{"compound": "AgFeO3", "space_group": "Pm-3m, no. 221", "method": "r2SCAN", "volume [Å³ per atom]": 10}